DFT results

fully dehydroxylated α-quartz SiO$_{2}$(0001) surface terminated by siloxane bridges, reaction N2H4 → NHNH2* + H* (dissociative adsorption), 1.44 nm² supercell | r2SCAN+rVV10 (remark: one edge is a state of the slab's back) | energy of the slab's highest occupied state with respect to vacuum prior to reaction: -8.78 eV | slab LUMO energy relative to vacuum before the reaction step: -2.26 eV